First-principles data

hybrid DFT (HSE06) run on ScIr3B2 (P6/mmm) finished: density of states N(E) averaged over approximately E_F ± 0.4 eV = 0.172 states/eV per atom
DFT (PBEsol) run on TiCu3 (Pmmn) (remark: without LO-TO splitting) finished: ω_max(Γ) = 278 cm-1